Q: What does harmonic transition-state theory on RPBE//rev-vdW-DF2 give for the splitting of surface-bound Si2H6 into 2 surface-bound SiH3 fragments on rhodium(211) with a pre-existing chlorine coverage of 5.6 atoms per nm² (surface cell area 1.07 nm²) (remark: the path may rise further; any barrier to entering the layer is left out; only an estimate, as no saddle converged)?
A: The log10 of the reaction probability per collision from the gas (300 °C, if the layer doesn't block it) is -10.4.

Q: What does harmonic transition-state theory on rev-vdW-DF2 give for the dissociation of adsorbed CH3CH2OH into adsorbed CH2CH2OH and H on the Ru(0001) surface precovered with 1.9 MeCp ligands per nm² (surface cell area 1.59 nm²) (remark: this method missed its lab check on clean surfaces' barriers; any barrier to entering the layer is left out)?
A: The log10 of the reaction probability per collision from the gas (300 °C, if the layer doesn't block it) is -5.3.